compound & symmetry & system & theory & remark & result & measured \\
\hline
HfNi$_{2}$Si$_{2}$ & I4/mmm, tetragonal & silver atom occupying a nickel lattice site ($\mathrm{Ag_{Ni}}$), 1 in 10 & DFT-r2SCAN & - & lattice parameter along the a axis 3.744 angstrom; c 9.752 angstrom; mean dopant–neighbour distance over the 4 closest atoms 2.400 angstrom; relative change in volume per atom 2.429 % & - \\
WMoRu6 & P-3m1 & - & DFT-r2SCAN & - & lattice parameter along the a axis 5.464 angstrom; c 8.667 angstrom & - \\
Au4Ga3Sb3 & P3m1 & Ag substituting for Au (site 3 of 4), 1 in 12 & DFT-r2SCAN & - & lattice parameter along the a axis 4.418 angstrom; c 13.11 angstrom; mean dopant–neighbour distance over the 8 closest atoms 2.787 angstrom; relative change in volume per atom 0.174 % & - \\
PuOI & P4/nmm, tetragonal & - & rev-vdW-DF2 & - & lattice parameter along the a axis 3.980 angstrom; c 9.091 angstrom; mass per unit volume 8.922 g/cc; mean distance to the closest neighbouring atom 2.657 angstrom; mean interlayer distance 9.091 angstrom & a = 4.034, c = 9.151 Å (PbFCl type), density = 8.46 g/cm³ (tetragonal, 293 K) \\
stannite-type CZGS & - & zinc-site chromium (Cr$_{Zn}$), 1 of 5 replaced & DFT-r2SCAN & - & lattice parameter along the a axis 5.321 angstrom; c 10.50 angstrom; mean dopant–neighbour distance over the 4 closest atoms 2.383 angstrom; relative change in volume per atom 0.321 % & - \\
CsYbCoS$_{3}$ & Cmcm, orthorhombic & - & DFT-PBEsol & doubtful & lattice parameter along the a axis 3.875 angstrom; b-axis length 14.45 angstrom; c 10.71 angstrom & - \\
CaCuF$_{6}$ & R-3, rhombohedral & - & DFT-r2SCAN & - & lattice parameter along the a axis 5.016 angstrom; c 14.20 angstrom & - \\
rhombohedral LaCuO$_{3}$ & - & - & DFT-r2SCAN & - & lattice parameter along the a axis 5.488 angstrom; c 13.17 angstrom & a = 5.499, c = 13.217 Å (trigonal) \\